Calculated properties

HSE06-D3(BJ)//r²SCAN+rVV10 gives the etch step (*Si)2(*SiCl)Si• + Cl2(g) → (*Si)2(*SiCl)SiCl + Cl(g) (the dangling bond taking Cl from Cl2) on silicon (100) surface in the 2×1 reconstruction with one chlorine atom at each end of every dimer (lateral cell size: 1.18 nm²) (remark: its electronic state is in doubt; its k-points omit Γ, so the gap may be too wide) a theoretical thin-slab band gap including surface states at the transition state of 0.62 eV. HSE06-D3(BJ)//r²SCAN+rVV10 predicts that the reaction Si-N-H* + AlMe3 → Si-N-AlMe2* + CH4 (next cycle's ligand exchange; following N-H* + SiCl4 → N-SiCl3* + HCl and then N-SiCl3* + NH3 → N-SiCl2(NH2)* + HCl and then N-SiCl2(NH2)* + NH3 → N-SiCl(NH2)2* + HCl and then N-SiCl(NH2)2* + NH3 → N-Si(NH2)3* + HCl; the grafted Si is bonded to one NH of the surface) on β-Si$_{3}$N$_{4}$(0001) with NH$_{2}$ at 6.0 × 10¹⁴ cm⁻² and NH at 6.0 × 10¹⁴ cm⁻² (computational cell spanning 1.50 nm^2) has a theoretical thin-slab band gap with surface states for the starting surface of 4.11 eV, a position of the slab's highest filled level on the vacuum scale prior to the reaction step of -4.95 eV, a slab LUMO energy relative to vacuum before the reaction step of -0.84 eV, a theoretical band gap of the thin slab at the transition state (surface states included) of 4.32 eV, a theoretical gap between the highest occupied and lowest unoccupied levels of the reacted thin slab (surface states included, any gaseous product removed) of 4.56 eV and a vacuum-aligned highest occupied eigenvalue of the slab in the final state without any gas-phase product of -5.55 eV. HSE06-D3(BJ)//r²SCAN+rVV10 gives the reaction O-H* + SnBr4 → O-SnBr3* + HBr (first ligand exchange) on α-cristobalite SiO2(101) with 4.9 single silanols per nm² (1.63 nm² cell) a theoretical thin-slab band gap with surface states for the starting surface of 7.75 eV, a position of the slab's highest filled level on the vacuum scale prior to the reaction step of -9.20 eV, a slab LUMO energy relative to vacuum before the reaction step of -1.44 eV, a theoretical gap between the highest occupied and lowest unoccupied levels of the reacted thin slab (surface states included, any gaseous product removed) of 4.88 eV, a vacuum-aligned highest occupied eigenvalue of the slab in the final state without any gas-phase product of -8.56 eV and a vacuum-aligned lowest empty level of the slab after reaction and purge of any gaseous product of -3.69 eV. HSE06-D3(BJ)//r²SCAN+rVV10 predicts that the etch step (*Ge)2(*GeH)Ge(OH) + H2O(g) → (*Ge)(*GeH)Ge(OH)2 + *GeH (H2O breaking the Ge-Ge back bond) on germanium (100) surface in the 2×1 reconstruction with one hydrogen atom at each end of every dimer (lateral cell size: 1.28 nm²) (remark: its k-points omit Γ, so the gap may be too wide) has a theoretical electronic band gap of the thin slab prior to the step, with surface states included of 1.75 eV, a vacuum-referenced highest occupied eigenvalue of the slab prior to the step of -5.12 eV, a lowest unoccupied level of the slab relative to the vacuum level before reaction of -3.37 eV, a theoretical thin-slab band gap including surface states at the transition state of 1.62 eV and a theoretical band gap of the thin slab with adsorbed products, including surface states of 1.79 eV. HSE06-D3(BJ)//r²SCAN+rVV10 gives the etch step (*GeH)(*Si)2Si(OH) + H2O(g) + H2O(g) → (*GeH)(*Si)Si(OH)2 + *SiH + H2O(g) (H2O breaking the Si-Si back bond, with a second H2O as the proton's relay) on (100) surface of Si$_{0.5}$Ge$_{0.5}$ whose dimers each carry OH on silicon and H on germanium, on alternate sides of the row (Si site with initial bond lengths Si–O 1.66 Å, Si–Si 2.35 and 2.36 Å, Si–Ge 2.47 Å, cleavage of the 2.36 Å bond, 1.22 nm² surface cell) (remark: its k-points omit Γ, so the gap may be too wide; one random arrangement of the alloy) a theoretical electronic band gap of the thin slab prior to the step, with surface states included of 1.89 eV, a vacuum-referenced highest occupied eigenvalue of the slab prior to the step of -4.99 eV, a lowest unoccupied level of the slab relative to the vacuum level before reaction of -3.10 eV, a theoretical thin-slab band gap including surface states at the transition state of 1.73 eV, a theoretical post-step slab gap (thin slab, incl. surface states, free of gaseous products) of 2.04 eV and a vacuum-aligned highest occupied level of the product slab, free of gaseous products of -5.01 eV.